1. Bi1 O6 Pb2 Ta1 (space group Fm3̄m): RPBE calculated band gap 0.85 eV
2. potassium nickel trifluoride (space group P4/mmm): DFT (PBEsol) net moment 0.00 μB/atom
3. Li2 O6 Pb1 W1 (space group P4/m): PET-MAD-S 1.6 (machine-learned potential) bulk modulus 135 GPa
4. ordered PtSSe₀.₅Te₀.₅ (space group Cm), -3% uniaxial strain along [010]: PBE+D3(BJ) lattice constant a 11.72 Å, lattice constant b 3.636 Å, lattice constant c 12.01 Å, density 9.320 g/cm³, mean distance to the nearest neighbour 2.469 Å, shortest distance from S to its first shell of neighbours 2.394 Å